First-principles data

GaN, complex formed by Mn substituting for Ga and Si substituting for Ga, charge +1, spin 2, about Cs symmetry, nucleus: Ga with 4 N at 1.94 to 1.96 Å, 3.16 Å from the atom with the most spin, mean of 2 alike
functional: HSE
remark: the isotropic part lacks core polarization
smallest-magnitude principal value of the ⁶⁹Ga hyperfine tensor: 13.0 MHz
⁶⁹Ga principal hyperfine coupling constant (second largest in magnitude): 13.8 MHz
principal value of A(⁶⁹Ga) with the greatest magnitude: 16.2 MHz

C (Fd$\bar{3}$m), substitutional Cl impurity, spin state with total moment 2 μB for defect charge +1 and 3 μB for defect charge 0
functional: HISS
remark: the spin is unsure; such values missed their lab check
vertical emission energy for radiative capture of an electron by the defect in charge state +1: 2.00 eV
E$_{abs}$ for electron photoemission to the conduction band from q = 0 (vertical): 3.70 eV
vertical emission energy for radiative capture of a hole by the defect in charge state 0: 2.32 eV
vertical valence-band-to-defect transition energy, initial charge +1: 4.01 eV

Al2Sc (Fd-3m), interstitial N next to a vacancy of Sc, in a hole beside the vacant site
functional: LAK + defect scattering theory
remark: not checked against measurements
residual resistivity per atomic percent in the dilute limit: 45.4 μΩ cm per at.%

AlF_ads + H_ads → Al_ads + HF_ads on the (100) surface of rhodium
functional: RPBE//rev-vdW-DF2
remark: no saddle was found on the path; the top lies below the separated reactants or products
maximum energy along the proposed reaction path, relative to the separately adsorbed reactants: 1.99 eV

boron interstitial in the subsurface region of Mo(100), 1.3 B/nm², most stable site at a depth of 2.15–4.3 Å
functional: BEEF-vdW on rescaled rev-vdW-DF2 geometries
remark: the same calculation in rev-vdW-DF2 missed its lab check on pure metals
reaction energy ΔE for BH$_3$(g) → absorbed B + 3/2 H$_2$(g) (ΔE < 0 exothermic): 0.39 eV
energy relative to adsorbed B: 2.50 eV

AlN, complex formed by the Al vacancy and the N vacancy, spin state with total moment 0 μB for defect charge +2 and 1 μB for defect charge +1
functional: HISS
remark: the spin is unsure; may be a broken-symmetry spin state; this method missed its lab check
transition level ε(+2/+1) measured from the VBM: 1.71 eV
transition level ε(+2/+1) measured down from the CBM: 4.91 eV

monoclinic HfO2 (P21/c), Ba on Hf's site next to a vacancy of O, on the O site with 3 Hf neighbours at a mean 2.08 Å, net spin 0 μB at charge +2 and 1 μB at charge +1
functional: r²SCAN
remark: one charge is never the lowest (negative U); one vibration describes it poorly; the host also self-traps holes; from an extrapolated curve; such barriers missed their lab check, and real ones can be far lower
classical hole capture barrier at charge +1 from the configuration coordinate diagram: 0.77 eV
Marcus barrier for hole capture in charge state +1: 0.85 eV

SiHCl$_3$ adsorbed on amorphous Al$_2$O$_3$ (F: 7.2 nm⁻²), coverage 0.90 per nm², reacted: split into SiHCl2 (on O) and Cl (on Al), 1 Si-Cl bond opened
functional: RPBE-D3//r²SCAN+rVV10
remark: not checked against measurements; one small patch, and a learned potential made the glass; the surface is metastable, as it has a lower form; other products may be lower
reactive adsorption energy from the gas (negative if exothermic): -1.09 eV

hydroxylated bixbyite In$_2$O$_3$(111) surface with 3.4 bridging OH groups per nm², surface In atom (bonded to 5 O; 1.5 Å below the adsorbate-free surface's top heavy atom) beside reacted Hf(NEtMe)4 (turned into C12H33HfN4 (with H from the slab, on O)), at a coverage of 0.56/nm²
functional: r²SCAN ΔSCF on r²SCAN+rVV10 geometries
remark: its lab check passed, but had no case like this; its calibration, in a metal, may not carry over; other products may be lower; less sure, as electrons probably drifted into a level that the hole pulls down
binding energy E$_b$ of the indium 3d5/2 level with respect to the vacuum level of the surface without adsorbates (calibrated to one measured line): 448.68 eV

anatase TiO2 with 1 Bi for Ti and 1 F for O in 16 formula units, lowest arrangement found, stress-free, space group P1
functional: DD-PBE0 on r²SCAN+rVV10 geometries
remark: not checked against measurements; functionals give different space groups
calculated electronic band gap: 2.61 eV

4H-CSi, complex formed by a Si-on-C antisite and a H interstitial, h configuration on the C sublattice, M(q = +1) = 0 μ_B, M(q = 0) = 1 μ_B, with the q = +1 state metastable
functional: HISS + one-dimensional multiphonon theory with HSE06 coupling
remark: one charge is never the lowest (negative U); one vibration describes it poorly; from an extrapolated curve; such values missed their lab check badly, and real capture can be far faster
direct multiphonon-emission cross section for valence-band hole capture at room temperature, q = 0: 1.9e-19 cm²

amorphous mixed oxide of indium, gallium and zinc in the atomic proportions 2:1:2, In atom (neighbours O at 2.03, 2.13, 2.19 and 2.22 Å; H at 1.84 Å; nearest metal Zn at 3.12 Å; 1.84 Å from the defect) at an O vacancy holding one H (charge 0; as H on metal; the missing O was bonded to 2 In and 1 Zn; nearest metals Zn at 1.8 Å, In at 2.2 Å, In at 2.3 Å, Zn at 2.9 Å and Ga at 3.5 Å)
functional: r²SCAN
remark: a learned potential made the glass; it may ionize in a larger cell; this form is never the stable one in HSE06
integrated s spin density within the atom's PAW sphere: 0.025 electrons
p-orbital spin population in the atom's PAW sphere: 0.022 electrons
d-projected spin population within the atomic PAW sphere: 0.004 electrons

AlN$_2$Ti (I4$_1$/amd), boron trapped by the nitrogen vacancy, B coordination: 3 Ti + 3 Al
functional: RPBE on rescaled r²SCAN geometries
remark: not checked against measurements
interstitial B–vacancy binding energy without zero-point correction (positive = attractive): 5.18 eV
zero-point-corrected vacancy binding energy E$_{bind}$ of interstitial B (ZPE from r2SCAN, positive when binding is favorable): 5.19 eV

amorphous In-Ga-Zn oxide (In:Ga:Zn = 1:1:2), O atom (bonded to 1 In, 1 Ga and 2 Zn; 2.81 Å from the defect) at an O vacancy (charge 0; the missing O was bonded to 1 In and 2 Zn; nearest metals Zn at 1.6 Å, Zn at 1.6 Å, In at 2.1 Å, Zn at 2.8 Å and In at 3.0 Å)
functional: HSE06 on r²SCAN geometries
remark: such values missed their lab check; a learned potential made the glass; the sign means little, as η is near 1
¹⁷O quadrupolar coupling constant C_Q: -3.56 MHz

amorphous In-Zn-O with In:Zn = 1:1, Zn atom (bonded to 4 O; 3.67 Å from the defect) at an O vacancy holding one H (charge -1; as H on metal; the missing O was bonded to 1 In and 2 Zn; nearest metals Zn at 1.8 Å, In at 2.4 Å, Zn at 2.4 Å, In at 3.4 Å and Zn at 3.7 Å)
functional: r²SCAN
remark: such values missed their lab check; a learned potential made the glass; it may ionize in a larger cell; metals trap two of the electrons, and in HSE06 such forms are almost never as stable as charge +1
⁶⁷Zn quadrupole coupling constant (C_Q): 17.1 MHz
electric field gradient asymmetry parameter: 0.60

diamond cubic Si (Fd-3m), interstitial Cl, charge 0, spin 1/2, about C2 symmetry, nucleus: Si with 4 Si at 2.36 Å, 5.04 Å from the atom with the most spin, mean of 2 alike
functional: HSE
remark: the cell is far too small for this state; sensitive to the k-mesh; rough, as it's sensitive to the k-mesh; the isotropic part lacks core polarization
²⁹Si isotropic hyperfine coupling constant: -14.1 MHz
b(²⁹Si) (A∥ = a + 2b): -0.20 MHz

H$_2$O$_2$ on Me-amd-precovered Ir(111) (2.5 Me-amd/nm²), 1.61 nm² cell, Me-amd: N,N'-dimethylacetamidinate
functional: RPBE//rev-vdW-DF2
remark: the same calculation in rev-vdW-DF2 missed its lab check on clean surfaces; the clean surface's cell may differ in width; it binds differently on the clean surface
ΔE$_{ads}$ relative to the clean surface (positive = weaker adsorption): -0.35 eV

Si on C's site near the interface of SiO2 on 4H-SiC(1-100), 0.2 Å into the amorphous SiO2 from interface 2, at a site bonded to 1 O + 3 Si
functional: r²SCAN
remark: one site in one model; one charge is only metastable; the same calculation in HSE06 missed its lab check
Fermi level above the 4H-SiC VBM at which charge states 0 and -1 have equal formation energy: 3.01 eV
Fermi level above the 4H-SiC VBM at which charge states -1 and -2 have equal formation energy: 3.43 eV

amorphous In-Ga oxide (In:Ga = 1:5), Ga atom (neighbours O at 1.88, 1.92, 1.93 and 1.94 Å; H at 1.69 Å; nearest metal Ga at 2.80 Å; 1.69 Å from the defect) at an O vacancy holding one H (charge +1; as H on metal; the missing O was bonded to 4 Ga; nearest metals Ga at 1.9 Å, Ga at 2.1 Å, Ga at 2.5 Å, Ga at 2.7 Å and Ga at 3.0 Å)
functional: r²SCAN
remark: not checked against measurements; a learned potential made the glass; the structure isn't a minimum in HSE06; includes a lasting rearrangement of the glass; without the cell's charged background, about 0.2 eV higher per unit of positive charge; with the core hole its sign may differ
initial-state Ga 1s core-level shift (CLS) from the mean Ga binding energy in the defect-free film: 0.04 eV
initial-state Ga 1s core-level binding energy shift relative to the same atom in the defect-free structure: 0.13 eV

NiSi (Pnma), Ir on Ni's site
functional: r²SCAN
remark: not checked against measurements
solution energy of Ir relative to bulk Ir and bulk Ni: -0.57 eV

bare Ta(110), N atom (bonded to H and 2 Si, and to Ta of the surface) of intact adsorbed SiMe3(NHSiMe3), coverage 0.81 per nm²
functional: r²SCAN ΔSCF on r²SCAN+rVV10 geometries
remark: not checked against measurements
core-level N 1s binding-energy shift (relative to N bonded to H and 2 Si in gaseous SiMe3(NHSiMe3), after adding the adsorbate-free surface's work function): 0.66 eV
initial-state part of the N 1s shift (relative to N bonded to H and 2 Si in gaseous SiMe3(NHSiMe3), after adding the adsorbate-free surface's work function): 3.08 eV
final-state (screening) part of the N 1s shift (relative to N bonded to H and 2 Si in gaseous SiMe3(NHSiMe3), after adding the adsorbate-free surface's work function): -2.42 eV

bare (0001)-oriented cobalt surface, Co atom (bonded to 2 C, and to 4 Co of the surface) of intact adsorbed CoCp2, at a coverage of 1.19/nm²
functional: RPBE ΔSCF on r²SCAN+rVV10 geometries
remark: its lab check passed, but had no case like this; partly dissociated, with a bond stretched by over 18%; at best metastable, as a reacted form is lower; about the mean of a spin-split line; less sure for a transition metal in a compound
Co 2p3/2 BE shift from the substrate signal: -0.63 eV

α-phase Ga$_2$O$_3$ (space group R-3c) with 3.12% of the Ga atoms replaced by Mo (1.3×10²¹ cm⁻³), periodic dopants in charge state q = 0, undoped lattice parameters from r2SCAN, w/o SOC
functional: LAK on r²SCAN geometries
remark: not checked against measurements
calculated center of gravity of the majority-spin in-gap impurity band relative to the valence-band maximum: 2.71 eV
calculated lowest energy of the dopant-induced majority-spin band in the gap, referenced to the top of the valence band: 2.66 eV
calculated majority-spin in-gap impurity band maximum above the valence band edge: 2.80 eV
fractional occupation of the majority-spin impurity band in the band gap: 100 %
Mo site-projected character of the majority-spin impurity band (IB) within the bandgap: 79 %
percentage of the dopant-induced majority-spin band in the gap residing on the atoms next to molybdenum: 13 %

H interstitial in amorphous In-Sn-O (In:Sn = 9:1), independent structural model 1 with 153 atoms
functional: HISS
remark: a learned potential made the glass; the activation energy is too high, to judge by measurements on In-Ga-Zn oxides
long-range migration barrier from the lowest-energy site, charge state +1: 1.61 eV